DFT results

At the r2SCAN meta-GGA level, CaIr3P2 in C2/m shows a spectral reflectance R(λ) at 450 nm of 46 %, a spectral reflectance R(λ) at 550 nm of 46 %, a spectral reflectance R(λ) at 633 nm of 48 % and a spectral reflectance R(λ) at 650 nm of 49 %. According to r2SCAN meta-GGA, NbPt6Sn in P4/mmm has a spectral reflectance R(λ) at 450 nm of 60 %, a spectral reflectance R(λ) at 550 nm of 58 %, a spectral reflectance R(λ) at 633 nm of 57 % and a spectral reflectance R(λ) at 650 nm of 58 %. At the r2SCAN meta-GGA level, orthorhombic PtRhFeTa in Pmmm shows a spectral reflectance R(λ) at 450 nm of 62 %, a spectral reflectance R(λ) at 550 nm of 62 %, a spectral reflectance R(λ) at 633 nm of 60 % and a spectral reflectance R(λ) at 650 nm of 60 %. At the r2SCAN meta-GGA level, Ti3Au2Ga in P4/mmm shows a spectral reflectance R(λ) at 450 nm of 49 %, a spectral reflectance R(λ) at 550 nm of 49 %, a spectral reflectance R(λ) at 633 nm of 49 % and a spectral reflectance R(λ) at 650 nm of 50 %. According to r2SCAN meta-GGA, orthorhombic IrRuV in Cmcm has a spectral reflectance R(λ) at 450 nm of 66 %, a spectral reflectance R(λ) at 550 nm of 64 %, a spectral reflectance R(λ) at 633 nm of 62 % and a spectral reflectance R(λ) at 650 nm of 62 %. According to r2SCAN meta-GGA, orthorhombic Zr2BC in Cmcm has a spectral reflectance R(λ) at 450 nm of 42 %, a spectral reflectance R(λ) at 550 nm of 42 %, a spectral reflectance R(λ) at 633 nm of 45 % and a spectral reflectance R(λ) at 650 nm of 46 %. According to r2SCAN meta-GGA, ZnGa2Sn2 in P4/mbm has a spectral reflectance R(λ) at 450 nm of 84 %, a spectral reflectance R(λ) at 550 nm of 86 %, a spectral reflectance R(λ) at 633 nm of 87 % and a spectral reflectance R(λ) at 650 nm of 88 %. At the r2SCAN meta-GGA level, MnPtSi in P-6m2 shows a spectral reflectance R(λ) at 450 nm of 48 %, a spectral reflectance R(λ) at 550 nm of 49 %, a spectral reflectance R(λ) at 633 nm of 48 % and a spectral reflectance R(λ) at 650 nm of 47 %. At the r2SCAN meta-GGA level, orthorhombic Pd2La3Ge3 in Cmcm shows a spectral reflectance R(λ) at 450 nm of 41 %, a spectral reflectance R(λ) at 550 nm of 44 %, a spectral reflectance R(λ) at 633 nm of 46 % and a spectral reflectance R(λ) at 650 nm of 46 %. At the r2SCAN meta-GGA level, hexagonal GaRhNb in P63/mmc shows a spectral reflectance R(λ) at 450 nm of 62 %, a spectral reflectance R(λ) at 550 nm of 61 %, a spectral reflectance R(λ) at 633 nm of 58 % and a spectral reflectance R(λ) at 650 nm of 59 %. According to r2SCAN meta-GGA, ZrGa6Al in Cmmm has a spectral reflectance R(λ) at 450 nm of 71 %, a spectral reflectance R(λ) at 550 nm of 71 %, a spectral reflectance R(λ) at 633 nm of 71 % and a spectral reflectance R(λ) at 650 nm of 71 %. According to r2SCAN meta-GGA, orthorhombic Ga6Rh5Ru in Immm has a spectral reflectance R(λ) at 450 nm of 45 %, a spectral reflectance R(λ) at 550 nm of 50 %, a spectral reflectance R(λ) at 633 nm of 47 % and a spectral reflectance R(λ) at 650 nm of 47 %. At the r2SCAN meta-GGA level, orthorhombic Rh3NiNb2 in Cmmm shows a spectral reflectance R(λ) at 450 nm of 64 %, a spectral reflectance R(λ) at 550 nm of 63 %, a spectral reflectance R(λ) at 633 nm of 62 % and a spectral reflectance R(λ) at 650 nm of 62 %. At the r2SCAN meta-GGA level, trigonal GaSrGe2 in P-3m1 shows a spectral reflectance R(λ) at 450 nm of 51 %, a spectral reflectance R(λ) at 550 nm of 47 %, a spectral reflectance R(λ) at 633 nm of 48 % and a spectral reflectance R(λ) at 650 nm of 49 %. According to r2SCAN meta-GGA, monoclinic Mo2Y2Ge2C in C2/m has a spectral reflectance R(λ) at 450 nm of 47 %, a spectral reflectance R(λ) at 550 nm of 49 %, a spectral reflectance R(λ) at 633 nm of 48 % and a spectral reflectance R(λ) at 650 nm of 47 %. According to r2SCAN meta-GGA, monoclinic Sn3GaRh2Ca2 in Cm has a spectral reflectance R(λ) at 450 nm of 42 %, a spectral reflectance R(λ) at 550 nm of 45 %, a spectral reflectance R(λ) at 633 nm of 46 % and a spectral reflectance R(λ) at 650 nm of 46 %. According to r2SCAN meta-GGA, ZrPd5Au6 in Cmmm has a spectral reflectance R(λ) at 450 nm of 59 %, a spectral reflectance R(λ) at 550 nm of 57 %, a spectral reflectance R(λ) at 633 nm of 58 % and a spectral reflectance R(λ) at 650 nm of 58 %. According to r2SCAN meta-GGA, tetragonal Y4CSe3 in I4/mmm has a spectral reflectance R(λ) at 450 nm of 21 %, a spectral reflectance R(λ) at 550 nm of 22 %, a spectral reflectance R(λ) at 633 nm of 18 % and a spectral reflectance R(λ) at 650 nm of 15 %. At the r2SCAN meta-GGA level, TaVC in P3m1 shows a spectral reflectance R(λ) at 450 nm of 50 %, a spectral reflectance R(λ) at 550 nm of 51 %, a spectral reflectance R(λ) at 633 nm of 52 % and a spectral reflectance R(λ) at 650 nm of 53 %. According to r2SCAN meta-GGA, orthorhombic Zn9Rh2Ca3 in Immm has a spectral reflectance R(λ) at 450 nm of 56 %, a spectral reflectance R(λ) at 550 nm of 67 %, a spectral reflectance R(λ) at 633 nm of 69 % and a spectral reflectance R(λ) at 650 nm of 69 %. At the r2SCAN meta-GGA level, monoclinic Ga7Au4Mg3 in C2/m shows a spectral reflectance R(λ) at 450 nm of 74 %, a spectral reflectance R(λ) at 550 nm of 74 %, a spectral reflectance R(λ) at 633 nm of 75 % and a spectral reflectance R(λ) at 650 nm of 74 %. According to r2SCAN meta-GGA, orthorhombic AlRh5Ta2 in Pbam has a spectral reflectance R(λ) at 450 nm of 55 %, a spectral reflectance R(λ) at 550 nm of 54 %, a spectral reflectance R(λ) at 633 nm of 54 % and a spectral reflectance R(λ) at 650 nm of 53 %. At the r2SCAN meta-GGA level, orthorhombic NiSmSi2 in Cmcm shows a spectral reflectance R(λ) at 450 nm of 46 %, a spectral reflectance R(λ) at 550 nm of 49 %, a spectral reflectance R(λ) at 633 nm of 50 % and a spectral reflectance R(λ) at 650 nm of 50 %. According to r2SCAN meta-GGA, tetragonal Ta4SiB in P4/mcc has a spectral reflectance R(λ) at 450 nm of 51 %, a spectral reflectance R(λ) at 550 nm of 52 %, a spectral reflectance R(λ) at 633 nm of 54 % and a spectral reflectance R(λ) at 650 nm of 55 %.